First-principles data

At the r2SCAN level, Sc6IrCu2 (space group Immm) shows a colour CIELAB (L*) of 79, a colour CIELAB (a*) of -2, a colour CIELAB (b*) of 8 and a colour CIELAB (C*) of 8. At the r2SCAN level, Cu2AuGa (space group P4/mmm) shows a colour CIELAB (L*) of 86, a colour CIELAB (a*) of -2, a colour CIELAB (b*) of 10 and a colour CIELAB (C*) of 10. According to r2SCAN, HfCuAl5 (space group P4/mmm) has a colour CIELAB (L*) of 79, a colour CIELAB (a*) of 2, a colour CIELAB (b*) of 0.00 and a colour CIELAB (C*) of 2. According to r2SCAN+rVV10, ZnIn6Sb2 (space group P-62m) has a colour CIELAB (L*) of 91, a colour CIELAB (a*) of 0.00, a colour CIELAB (b*) of 0.00 and a colour CIELAB (C*) of 0.00.